| Formula | System | Method | Remark | Electronic energy of the fourth transition state relative to the separated reactants (Ge-O forms, O-O breaks and 2 H transfers) [kJ/mol] | Eel(product complex) − Eel(separated reactants) [kJ/mol] |
|---|---|---|---|---|---|
| oxidation of the Ge–Si bond in SiGe (modeled by the cluster GeH(OH)2-SiH3) by H2O2 combined with HCl in aqueous solution | 3 extra explicit H2O, preassociated etchant at 1 mol/L, multistep oxidation | ωB97M-V/SMD//B3LYP-D4 | this method missed its lab check | -4.1 | -512.4 |